At the r2SCAN level, Ca2AuGa3Al4 in P-4m2 shows a λ_dip (reflectance) of 720 nm and a reflectivity at the bottom of the spectral dip of 51 %.
At the r2SCAN+rVV10 level, AgAuSe in P21 shows an α_s (opaque sample) of 64 %, a VLT (10 nm film) of 45 %, a width of the energy range where the principal components of Re ε differ in sign of 0.00 eV and a mean interband ε″ (800–2500 nm) of 5.7.